Calculated properties

According to r2SCAN+U, NiMnF6 (space group No. 148) has a calculated min. direct gap of 2.99 eV. At the r²SCAN level, CsSm(CO3)2 (space group No. 15) (remark: 4f levels left out) shows a calculated min. direct gap of 4.79 eV. According to r²SCAN, zircon-type yttrium arsenate (space group No. 141) has a calculated min. direct gap of 4.87 eV. According to r2SCAN+rVV10, NaH2Cl (space group No. 63) has a calculated min. direct gap of 6.34 eV. According to r²SCAN, Ba4Ru3O10 (space group Cmce) has a calculated min. direct gap of 0.47 eV. At the r2SCAN+rVV10 level, Cs2Zr(BO3)2 (space group No. 166) shows a calculated min. direct gap of 3.99 eV. At the r²SCAN level, C5A3 (pentacalcium trialuminate) shows a calculated min. direct gap of 4.99 eV. According to r2SCAN+rVV10, GeTeSe (space group No. 1) has a calculated min. direct gap of 0.38 eV and a calculated SOC-corrected band gap of 0.27 eV. According to r²SCAN, LiBC (lithium borocarbide) (space group No. 194) has a calculated min. direct gap of 1.61 eV. According to r²SCAN, YSb3O9 (space group P21/m) has a calculated min. direct gap of 2.36 eV and a calculated SOC-corrected band gap of 2.34 eV. At the r²SCAN level, cubic boron arsenide shows a calculated min. direct gap of 3.44 eV. In the lab, BAs (F-43m) shows a smallest direct gap of 4.12 eV (298 K, ellipsometry). According to r2SCAN+U+rVV10, InCrBr6 (space group No. 5) has a calculated min. direct gap of 2.32 eV. According to r²SCAN, CsLiCN2 (space group No. 13) has a calculated min. direct gap of 3.76 eV. At the r2SCAN+U level, GaV2O6 (space group Cm) shows a calculated min. direct gap of 0.67 eV. According to r²SCAN, FeTi2(PO4)3 (space group No. 167) has a calculated min. direct gap of 0.12 eV. At the r2SCAN+U level, MgNi2O4 (space group No. 88) shows a calculated min. direct gap of 0.83 eV. According to r2SCAN+U, Sr2La2Cr3MoO12 (space group No. 12) has a calculated min. direct gap of 1.09 eV. At the r2SCAN+U level, CuMnVO4 (space group No. 63) shows a calculated min. direct gap of 1.35 eV. According to r2SCAN+rVV10, ordered AgGa0.5Al0.5Te2 (space group No. 82) has a calculated min. direct gap of 1.19 eV and a calculated SOC-corrected band gap of 1.02 eV. At the r²SCAN level, Zn2WO4 (space group No. 15) shows a calculated min. direct gap of 1.46 eV and a calculated SOC-corrected band gap of 1.39 eV. At the r2SCAN+rVV10 level, Ge3As2P (space group No. 12) shows a calculated min. direct gap of 0.75 eV. According to r²SCAN, Ca2Pt3O8 (space group No. 166) has a calculated min. direct gap of 1.60 eV and a calculated SOC-corrected band gap of 1.50 eV. At the r2SCAN+rVV10 level, HoBiI6 (space group No. 5) (remark: 4f levels left out) shows a calculated min. direct gap of 3.18 eV. At the r²SCAN level, rhombohedral BiAlO3 shows a calculated min. direct gap of 3.53 eV and a calculated SOC-corrected band gap of 3.02 eV.